crystal & space group & case & method & remark & result \\
\hline
(1$\bar{1}$00) GaN capped with SiO$_2$ & - & N atom (bonded to 4 Ga at 1.95 to 1.97 Å; 3.2 Å from the defect's centre; 3.5 Å into the GaN from the interface) at an N vacancy (charge 0; spin moment 1 μB; 4.4 Å into the GaN from the interface) in a stack & r2SCAN ΔSCF on HSE06 geometries & atoms' shifts narrowly missed their lab check; one small model of the interface; the mean of any spin-split line & N 1s CLS vs. the same atom with the defect absent -0.19 eV \\
aqueous cleavage of the Si-P bond of SiF3-PH2 (a cluster model of phosphorus-doped silicon) by F⁻ & - & 3 additional explicit water molecules, 1 M etchant, associative mechanism & LC-ωPBE-D3(BJ)/SMD//B3LYP-D4 & this method missed its lab check; no saddle was found, so a constrained structure stands in for it; in ωB97M-V/SMD it lies below a neighboring minimum, so is no barrier from that side & Gibbs free energy of the first transition state (Si-F bond formation) relative to the separated reactants at 25 °C 36.3 kJ mol⁻¹ \\
HZO & P$\bar{1}$ & palladium atom occupying a hafnium lattice site ($\mathrm{Pd_{Hf}}$), ordered alloy & DFT-r2SCAN & the spin is unsure & no. of unpaired e⁻ (charge 0) 0.0; no. of unpaired e⁻ (charge -1) 1; no. of unpaired e⁻ (charge -2) 0.0; no. of unpaired e⁻ (charge -3) 1; no. of unpaired e⁻ (charge -4) 0.0; Pd site-projected magnetic moment inside the PAW augmentation sphere, defect charge -1 0.64 μB \\
a-In–Ga–Zn–O with cation ratio In:Ga:Zn = 2:3:1 & - & O atom (bonded to 2 In and 1 Ga; 3.45 Å from the defect) at interstitial H (charge +1; as a hydroxyl; nearest metals Zn at 2.5 Å, Ga at 2.6 Å, In at 2.6 Å, In at 2.7 Å and In at 2.7 Å) & HSE06 on r2SCAN geometries & such values missed their lab check; a learned potential made the glass & NQCC C_Q for ¹⁷O 5.49 MHz \\
amorphous indium-gallium oxide (1:5 In:Ga) & - & Ga atom (bonded to 4 O; 3.99 Å from the defect) at an O vacancy (charge 0; the missing O was bonded to 3 Ga; nearest metals Ga at 1.5 Å, Ga at 1.8 Å, Ga at 2.4 Å, Ga at 2.9 Å and In at 3.6 Å) & LAK on r2SCAN geometries & such values missed their lab check; a learned potential made the glass & ⁷¹Ga NMR quadrupolar coupling parameter C_Q 11.9 MHz \\
unpassivated Si(100) with a p(2×2) buckled-dimer reconstruction & - & reaction SiH2(NHtBu)2 → SiH2(NHtBu)* + NHtBu* (dissociative adsorption), periodic cell with a 1.18 nm² cross section & r2SCAN+rVV10 & crowded by its periodic images; so low a frequency is only rough & lower limit for the imaginary reaction-coordinate frequency of the activated complex 79 1/cm \\
monoclinic hafnia & P2$_1$/c & complex of a nitrogen atom occupying an oxygen lattice site and a copper interstitial ($\mathrm{N_{O}}$–$\mathrm{Cu_{i}}$), charge +2, on the O site with 3 Hf at 2.04 to 2.14 Å, atom: N with 1 Cu at 1.84 Å and 3 Hf at 2.15 to 2.20 Å, part of the defect & HSE06 ΔSCF on r2SCAN geometries & such values missed their lab check & N 1s core-level shift with respect to N_O in the -1 charge state 1.66 eV \\
the reaction Al(N(CH3)2)3* → Al(N(CH3)2)2* + N(CH3)2* on Al/Ni-terminated NiAl(110) precovered with 1.2 iPr-dad per nm² & - & 1.64 nm² cell, iPr-dad: 1,4-diisopropyl-1,4-diazabutadiene & harmonic transition-state theory on rev-vdW-DF2 & this method missed its lab check on clean surfaces' barriers; any barrier to entering the layer is left out; may be too fast, as any rise to the separated fragments isn't counted & log10 γ (reaction probability per gas-phase collision with the surface, no blocking by the layer, 300 °C) 0.0 \\
gas-phase ion-pair formation e⁻ + GaCl2(NMe3) → GaCl2⁻ + NMe3⁺ + e⁻ & - & - & CCSD(T)//ωB97X-D3(BJ) & not checked against measurements & 0 K thermochemical threshold energy 6.04 eV \\
bare rhodium (111) substrate & - & band of the skeletal bend at B bonded to two F and two Rh (mixed with the antisymmetric Rh-B stretch of B bonded to two F and two Rh; the lower in wavenumber of 2 such; one mode per cell) at the reacting site before the step F* + BF2* → BF3 (earlier: BF3 dissociates at its bond to F), lateral cell size 1.0 nm² & rev-vdW-DF2 & not checked against measurements & surface-normal component of the infrared intensity per cell 1.0 km/mol \\
[Cd(C$_2$H$_3$O$_2$)$_2$(H$_2$O)$_3$] dissolved in water & - & pentagonal bipyramidal, singlet, ligand bound by 4 carboxyl O; ligand, in any protonation state: acetate & B3LYP-D4/C-PCM with 12 explicit outer waters & - & average bond distance between Cd and the carboxyl O of the ligand 2.457 Å; ⟨r(Cd–OH2)⟩ 2.337 Å; number of hydrogen bonds donated to outer-sphere water molecules 6; number of solute–outer water hydrogen bonds with the solute as acceptor 7 \\
polar orthorhombic (Pca21) HfO$_2$ with Al on 6.25% of the cation sites and Nb on 6.25% of the cation sites & - & on a (001) polar-phase template at 0% epitaxial strain, in its own energetically favored orientation, one Hf$_{28}$Al$_2$Nb$_2$O$_{64}$ quasirandom configuration & DFT-r2SCAN & not checked against measurements & shortest axis of the pseudocubic unit cell 4.991 Å; intermediate pseudocubic lattice constant 5.037 Å; longest edge of the pseudocubic cell 5.257 Å \\
trigonal tungsten semicarbide & P$\bar{3}$1m & In impurity, rich limits from the elemental reference phases or the onset of spontaneous vacancy formation, neglecting secondary compound phases & PBEsol on r2SCAN geometries & the same calculation in r2SCAN missed its lab check; this route is in doubt & W-rich equilibrium activation enthalpy of diffusion via V_W, with its most stable site as the zero of energy 4.75 eV; equilibrium E$_a$ for W-vacancy-assisted diffusion from the ground-state site, C-rich 4.64 eV \\
lone Pt adatom at a square-microfaceted A step on Pd(111) & - & - & transition-state theory on PBEsol & the same calculation in r2SCAN+rVV10 missed its lab check on barriers; the adatom is metastable, as it's lower once it enters or rearranges the surface & terrace hopping rate per path at 25 °C 4.4e+09 s⁻¹; terrace hopping rate per path at 100 °C 1.5e+10 s⁻¹; terrace hopping rate per path at 250 °C 5.8e+10 s⁻¹ \\
sinoite (disilicon dinitride oxide) & - & complex of a fluorine atom occupying an oxygen lattice site and a nitrogen-on-oxygen antisite ($\mathrm{F_{O}}$–$\mathrm{N_{O}}$), lowest-energy configuration for each charge state & DD-r2SCAN & not checked against measurements & V$_{rel}$ (q = 0) 3.3 Å3; formation energy sensitivity to equibiaxial tensile strain in the (001) plane for the defect with charge 0, ∂E$_{form}$/∂ε -72 meV/%; ∂E$_{form}$/∂ε for [100] uniaxial loading with free lateral relaxation, tensile strain positive, charge 0 -43 meV/% \\
baddeleyite (zirconium dioxide) & - & complex of a carbon atom occupying an oxygen lattice site and a magnesium atom occupying a zirconium lattice site ($\mathrm{C_{O}}$–$\mathrm{Mg_{Zr}}$), charge 0, spin 1, on the O site with 3 Zr at a mean 2.09 Å, about C1 symmetry, nucleus: O with 3 Zr at 2.03 to 2.13 Å, 2.76 Å from the atom with the most spin & DFT-HSE06 & the sign means little, as η is near 1 & electric quadrupole interaction constant eQV_zz/h of O-17 -0.70 MHz; asymmetry of the EFG tensor 0.92 \\